DFT results

W_Ga point defect close to the interface of amorphous Al2O3 on amorphous InGaZnO4 (within a-InGaZnO4, 0.6 Å beyond interface 2, first shell of 5 O) was studied in HSE06 (remark: one site in one model; one charge is only metastable; the glass itself may hold the carrier; an unsure charge correction), where its transition level above valence band of amorphous InGaZnO4 (+2/+1) equals 3.30 eV, its transition level below conduction band of amorphous InGaZnO4 (+2/+1) equals -0.67 eV, its transition level above valence band of amorphous Al2O3 (+2/+1) equals 3.17 eV and its transition level below conduction band of amorphous Al2O3 (+2/+1) equals 2.27 eV. N_O point defect close to the interface of amorphous SiO2 on amorphous InGaZnO4 (1.3 Å from interface 1 in a-InGaZnO4, coordinated by 1 Ga and 2 In) was studied in HSE06 (remark: one site in one model; the glass itself may hold the carrier; includes a wider rearrangement of the stack; a lower state of another sort isn't counted; not converged with the cell's size; an unsure charge correction; this method missed its lab check), where its transition level above valence band of amorphous InGaZnO4 (+5/0) equals 1.95 eV, its transition level below conduction band of amorphous InGaZnO4 (+5/0) equals 0.68 eV, its transition level above valence band of amorphous SiO2 (+5/0) equals 2.32 eV and its transition level below conduction band of amorphous SiO2 (+5/0) equals 5.15 eV. Within TASK, C_O point defect close to the interface of amorphous HfO2 on amorphous InGaZnO4 (a-InGaZnO4 side of interface 2, d = 3.7 Å) (remark: one site in one model; one charge is only metastable; the glass itself may hold the carrier; includes a wider rearrangement of the stack; an unsure charge correction; the same calculation in HSE06 missed its lab check) is found to have a transition level above valence band of amorphous InGaZnO4 (+6/+5) of 3.18 eV.